trigonal ordered Ge0.75Si0.25 (P3m1, trigonal), point defect B_Si (site 1 of 4), 1 of 12 replaced by GGA-PBEsol → substitution energy 1.0 eV
pyrochlore In2Si2O7, point defect Pt_In, 1 of 8 replaced by PET-OMat-S (machine-learned potential) → substitution energy 4.2 eV
Ba2AuInO4 (P4/mmm), Cd substituting for In, 1 in 4 by vdW-DF-C09 (remark: doubtful: it includes the strain energy of another functional's geometry) → substitution energy 2.3 eV
hexagonal Co3 Si1 (P63/mmc, hexagonal), point defect Li_Co, 1 of 18 replaced by BEEF-vdW → substitution energy 0.2 eV
ZrAgZnSn (Pmmm), Ge substituting for Sn, 1 in 8 by LDA (remark: doubtful: it includes the strain energy of another functional's geometry) → substitution energy -0.2 eV
monoclinic Ga4 Pd1 Sc1 (P21/m, monoclinic), point defect Ge_Ga (5-fold site), 1 of 16 replaced by PET-MAD-S 1.6 (machine-learned potential) → substitution energy 0.4 eV
tetragonal Mg5 Si3 (I4/mcm, tetragonal), point defect Zn_Mg (5-fold site), 1 of 40 replaced by SevenNet-0 (machine-learned potential) (remark: doubtful: the cells may differ in a second way, such as a distortion that only some of them made, so their differences needn't come from the stated change) → substitution energy 0.1 eV
open-framework Si (Si24), point defect Zn_Si (site 1 of 3), 1 of 60 replaced by LDA (remark: doubtful: it includes the strain energy of another functional's geometry) → substitution energy 2.0 eV
tetragonal Re4 Si2 Y1 (P42/mnm, tetragonal), point defect Ga_Si, 1 of 8 replaced by GGA-PBEsol → substitution energy 1.3 eV
tetragonal Nb1 W7 (P4/mmm, tetragonal), point defect Mo_W (site 4 of 4), 1 of 28 replaced by r²SCAN → substitution energy 0.0 eV
MgTl2SnS4 (I-42m), Bi substituting for Sn, 1 in 4 by MACE-MPA-0 (machine-learned potential) → substitution energy 1.2 eV
CrPt5P (P4/mmm), Sb substituting for Cr, 1 in 4 by OFR2 (remark: doubtful: it includes the strain energy of another functional's geometry) → substitution energy 0.6 eV
monoclinic Ir1 O5 Y1 (C2/c, monoclinic), point defect P_O (site 1 of 3), 1 of 20 replaced by GGA-PBEsol (remark: doubtful) → substitution energy 1.4 eV
NiAl5 (I4/mcm), Si substituting for Al (10-fold site), 1 in 40 by r²SCAN+SOC → substitution energy 0.5 eV
hexagonal Al1 B2 (P6/mmm, hexagonal), point defect Zn_Al, 1 of 8 replaced by SCAN (remark: doubtful: it includes the strain energy of another functional's geometry) → substitution energy 0.8 eV
β1-Ni3Si, point defect Cd_Si, 1 of 8 replaced by GGA-PBEsol → substitution energy 2.9 eV